Computed values

[HISS] interstitial oxygen in amorphous indium gallium oxide (In:Ga = 2:1), at a site where it rests at charge 0 as a peroxide ion, with O bonded to In at 2.26 Å, In at 2.35 Å, and O bonded to Ga at 1.93 Å, In at 2.21 Å, In at 2.40 Å, Fermi level at the conduction band minimum, against ½O2 (remark: a learned potential made the glass; not checked against measurements, and a related check on crystals missed; one site in one model; includes a lasting rearrangement of the glass): formation energy (charge -2) = -2.30 eV
[r²SCAN+rVV10//rev-vdW-DF2] Hf(HN(CH3)2)(NH2) adsorbed on Hf/N-terminated HfN(100) (remark: the same calculation in rev-vdW-DF2 missed its lab check; the program warned about an electronic state): formation energy (against Hf(s), CH4(g), NH3(g) and H2(g)) = 0.68 eV
[optB88-vdW//rev-vdW-DF2] MoF* on C-precovered Mo(110), 8.9 C nm⁻², slab area 1.12 × 10⁻¹⁴ cm² per cell (remark: the same calculation in rev-vdW-DF2 missed its lab check on clean surfaces; the surface itself rearranges; the layer rearranges into a higher form than its reference, and a lower one may exist; the layer has a lower arrangement that the search missed; may include a further rebuilding of the surface): formation energy (against Mo(s), HF(g) and H2(g)) = -1.67 eV, change in adsorption energy from the clean surface (positive if weaker) = -1.18 eV
[HSE] F_i defect in amorphous In-Ga-Zn oxide, cation ratio In:Ga:Zn = 5:1:6, at a site where it rests at charge -1 as a fluoride ion, with F bonded to Ga at 2.02 Å, In at 2.32 Å, Zn at 2.46 Å, Fermi level at the conduction band minimum, against ½F2 (remark: a learned potential made the glass; not checked against measurements; one site in one model; includes a lasting rearrangement of the glass): formation energy (charge -1) = -3.11 eV